{"compound": "Be interstitial in a-Ti35Al15N50", "system": "inserted into the largest voids, then relaxed, average over sites", "method": "DFT (r2SCAN)", "remark": "a learned potential made the glass", "magnetic moment of Be (at rest) [μB]": 0, "distance from Be to its nearest atom (at rest) [Å]": 1.64}
{"compound": "AlV2C", "space_group": "P6_3/mmc", "system": "point defect Be_C", "method": "DFT (r2SCAN)", "magnetic moment of Be [μB]": 0, "relaxation volume [Å³]": 4.7, "shortest Be-V distance [Å]": 2.11}
{"compound": "Be interstitial in a-Ta50N32O18", "system": "inserted into the largest voids, then relaxed, average over sites", "method": "DFT (r2SCAN)", "remark": "a learned potential made the glass", "magnetic moment of Be (at the easiest hop's saddle) [μB]": 0, "distance from Be to its nearest atom (at the easiest hop's saddle) [Å]": 1.55}
{"compound": "an extra Be atom in amorphous TaB2", "system": "relaxed from the largest voids, mean over sites", "method": "DFT (r2SCAN)", "remark": "a learned potential made the glass", "magnetic moment of Be (at the easiest hop's saddle) [μB]": 0, "distance from Be to its nearest atom (at the easiest hop's saddle) [Å]": 1.82}
{"compound": "amorphous Ta40W35Si25 with one W atom replaced by Be", "system": "mean value over the sites sampled", "method": "DFT (r2SCAN)", "remark": "a learned potential made the glass", "magnetic moment of Be [μB]": 0, "distance from Be to its nearest atom [Å]": 2.32}